Calculated properties

Compound	System	Theory	Remark	Result
hydroxylated m-HfO2(-111) (2.3 terminal OH/nm², 2.3 bridging OH/nm²)	reaction [C6H6N]* + HfCl4 → Cl* + [C6H6N]HfCl3 at a full inhibitor layer of aniline (bound by aniline + OH* → C6H6N* + H2O; 4.6 per nm²), less one molecule per cell,, cell footprint 1.31 nm², gas pressure set to 10 Pa	transition-state theory on HSE06-D3(BJ)//r2SCAN+rVV10	not checked against measurements; from a constrained structure, not a true saddle; the top may be a constrained point on the way into the layer; with estimated vibrations	log10 of the net rate per site in s⁻¹, ignoring competing reactions (150 °C) 0.8; log10 of the net rate per site in s⁻¹, ignoring competing reactions (250 °C) 1.4; log10 of the net rate per site in s⁻¹, ignoring competing reactions (350 °C) 1.2
OCH3-terminated α-cristobalite SiO2(101) (4.9 OCH3/nm²)	reaction OMe* + HfCl4 → Cl* + HfCl3(OMe), cell footprint 1.63 nm², gas pressure set to 10 Pa	transition-state theory on r2SCAN+rVV10	this method missed its lab check on sticking probabilities	log10 of the net rate per site in s⁻¹, ignoring competing reactions (150 °C) -6.6; log10 of the net rate per site in s⁻¹, ignoring competing reactions (250 °C) -5.7; log10 of the net rate per site in s⁻¹, ignoring competing reactions (350 °C) -5.1; log10 of the net rate per site in s⁻¹, ignoring competing reactions (450 °C) -4.6